Computed values

With r2SCAN, we obtain for a largely disordered BaW/a-ZrO2 stack, interfacial oxygen 4.5 nm⁻² (remark: a learned potential made the glass) a work function of the separated electrode of 2.511 eV.
With r2SCAN, we obtain for a Ta3Cd/a-HfO2 stack (remark: a learned potential made the glass) a work function of the separated electrode of 3.890 eV and an unrelaxed Wad of 1.557 J/m^2.
With r2SCAN, we obtain for an Ir3Co/a-HfO2 stack (remark: a learned potential made the glass) a work function of the separated electrode of 4.988 eV and an unrelaxed Wad of 1.985 J/m^2.
Calculations on a crystalline WC/a-Al2O3 stack with r2SCAN (remark: a learned potential made the glass) yield a work function of the separated electrode of 4.216 eV and an unrelaxed Wad of 1.093 J/m^2.